When a single oxygen vacancy with an added NH unit near the amorphous HfO<sub>2</sub>/amorphous InGaZn<sub>4</sub>O<sub>7</sub> heterointerface (at a depth of 0.2 Å in amorphous HfO<sub>2</sub> from interface 1) is calculated with HSE (remark: one site in one model), the total spin moment in charge state +2 is 0.00 Bohr magnetons.

We ran HSE on an O vacancy with added 2 F near the interface of amorphous Al2O3 on amorphous InGaZn4O7 (0.1 Å into the amorphous Al2O3 from interface 1) (remark: one site in one model) and found that its total spin moment in charge state 0 is 0.00 Bohr magnetons.

When an O vacancy near the interface of amorphous HfO2 on amorphous InGaZnO4 (6.3 Å into the amorphous InGaZnO4 from interface 1, at a site bonded to 2 Ga + 1 In) is calculated with HSE (remark: one site in one model), the total spin moment in charge state +2 is 0.00 Bohr magnetons and the d(Ga–Ga), shortest across the vacancy in the +2 charge state is 4.54 Å.

We ran HSE on a C vacancy near the interface of SiO2 on 4H-SiC(11-20) (in 4H-SiC, d = 6.8 Å from interface 2, site CN = 4 (Si)) (remark: one site in one model) and found that its total spin moment in charge state 0 is 0.00 Bohr magnetons and its d(Si–Si), shortest across the vacancy in the 0 charge state is 2.71 Å.